magnesium on Ru sites in the RuAl(110) / Ti-terminated TiN(111) coincidence interface, optimal segregation site, A = 1.64 nm² per solute, coincidence lattice of 13:21 surface meshes, azimuthal rotation 11.3°, TiN strained by 1.7% and -1.2%
functional: DFT-r2SCAN
remark: an idealized interface, with no sites tried inside the TiN
nearest Al neighbor distance of the Mg solute: 2.69 Å
nearest Ru neighbor distance of the Mg solute: 2.84 Å
atoms-in-molecules (AIM) charge of the Mg solute atom: 1.57 e
magnesium solute atomic volume from Voronoi analysis: 14.8 Å^3